| crystal | symmetry | system | theory | share of the lattice thermal conductivity that is tunnelling between modes at 300 K by the Boltzmann equation in r2SCAN, with one element's mass changed [%] | share of the heat-carrying phonons' scattering that is by four-phonon collisions at 300 K by the Boltzmann equation in r2SCAN, with one element's mass changed [%] | free path beyond which half of the heat is carried at 300 K by the Boltzmann equation in r2SCAN, with one element's mass changed [nm] | lattice thermal conductivity along a at 300 K by the Boltzmann equation in r2SCAN, with one element's mass changed [W/(m K)] | lattice thermal conductivity along b at 300 K by the Boltzmann equation in r2SCAN, with one element's mass changed [W/(m K)] | lattice thermal conductivity along c at 300 K by the Boltzmann equation in r2SCAN, with one element's mass changed [W/(m K)] |
|---|---|---|---|---|---|---|---|---|---|
| Cu2SiSeS2 | Imm2 | temperature: 300, mass of: Se, mass: 127.6 | Boltzmann equation in r2SCAN, with Se's mass set to 127.6 | 2.05 | 14.5 | 110.8 | 6.59 | 4.55 | 4.02 |
| chalcopyrite CuAlS2 | I-42d | temperature: 300, mass of: S, mass: 127.6 | Boltzmann equation in r2SCAN+rVV10, with S's mass set to 127.6 | 1.20 | 18.4 | 133.1 | 9.79 | 9.79 | 9.87 |
| ordered Hg0.2Cd0.8S | R3m | temperature: 300, mass of: Hg, mass: 112.4 | Boltzmann equation in r2SCAN+rVV10, with Hg's mass set to 112.4 | 6.79 | 43.3 | 14.0 | 2.75 | 2.75 | 1.79 |
| CdInPS | R3m | temperature: 300, mass of: Cd, mass: 65.4 | Boltzmann equation in r2SCAN, with Cd's mass set to 65.4 | 0.34 | 26.6 | 333.6 | 25.70 | 25.70 | 23.13 |
| Cu2ZrTe2Se | C2/m | temperature: 300, mass of: Cu, mass: 16.0 | Boltzmann equation in r2SCAN, with Cu's mass set to 16 | 1.79 | 7.0 | 83.0 | 3.47 | 6.77 | 2.57 |
| chalcopyrite BeGeAs2 | - | temperature: 300, mass of: Be, mass: 65.4 | Boltzmann equation in r2SCAN, with Be's mass set to 65.4 | 1.00 | 7.0 | 120.1 | 37.43 | 37.43 | 37.05 |
| HgGa4As4Se | R3m | temperature: 300, mass of: Hg, mass: 66.0 | Boltzmann equation in r2SCAN+rVV10, with Hg's mass set to 66 | 6.52 | 23.1 | 14.9 | 4.44 | 4.44 | 1.70 |
| ordered MgTe0.75Se0.25 | P-4m2 | temperature: 300, mass of: Se, mass: 127.6 | Boltzmann equation in r2SCAN+rVV10, with Se's mass set to 127.6 | 1.00 | 16.0 | 96.9 | 12.35 | 12.35 | 10.41 |
| B20 RuGe | P213 | temperature: 300, mass of: Ge, mass: 28.1 | Boltzmann equation in r2SCAN, with Ge's mass set to 28.1 | 0.87 | 4.6 | 56.6 | 12.16 | 12.16 | 12.16 |
| Cu2InGaTe4 | I-4 | temperature: 300, mass of: Te, mass: 32.0 | Boltzmann equation in r2SCAN+rVV10, with Te's mass set to 32 | 0.79 | 21.0 | 233.7 | 11.71 | 11.71 | 10.99 |
| chalcopyrite ZnSnP2 | I-42d | temperature: 300, mass of: Zn, mass: 183.7 | Boltzmann equation in r2SCAN, with Zn's mass set to 183.7 | 0.66 | 8.7 | 337.7 | 16.60 | 16.60 | 18.48 |
| SnTa2O6 | C2/c | temperature: 300, mass of: Ta, mass: 92.9 | Boltzmann equation in r2SCAN, with Ta's mass set to 92.9 | 16.67 | 15.6 | 18.2 | 2.57 | 3.09 | 4.00 |
| CuZn2GaTe4 | I-42m | temperature: 300, mass of: Ga, mass: 28.0 | Boltzmann equation in r2SCAN+rVV10, with Ga's mass set to 28 | 0.88 | 16.9 | 196.9 | 12.71 | 12.71 | 12.75 |
| K4Hf5O12 | P-3m1 | temperature: 300, mass of: K, mass: 132.9 | Boltzmann equation in r2SCAN, with K's mass set to 132.9 | 15.94 | 9.2 | 18.8 | 3.67 | 3.67 | 2.18 |
| KGaSb4 | Pnma | temperature: 300, mass of: K, mass: 2.0 | Boltzmann equation in r2SCAN, with K's mass set to 2 | 1.80 | 13.2 | 34.7 | 1.25 | 6.06 | 1.36 |
| α-Li3AlH6 | - | temperature: 300, mass of: H, mass: 4.7 | Boltzmann equation in r2SCAN, with H's mass set to 4.7 | 17.60 | 8.8 | 17.3 | 4.47 | 4.47 | 4.57 |